Computed values

titanium monosilicide (001) (I41/amd, no. 141) was studied in DFT (r2SCAN), where its E_vac − EF equals 3.52 eV.

LiAlSn2S4 (P21, no. 4) was studied in HSE06+D3, where its formation enthalpy equals -0.92 eV/atom.

AcPbGe (Cmcm) was studied in DFT (r2SCAN), where its V/N equals 31.1 Å3/atom.

Mg9Ni6Ga4O21 (P1, no. 1) was studied in hybrid DFT (HSE06), where its calculated E_gap equals 4.69 eV.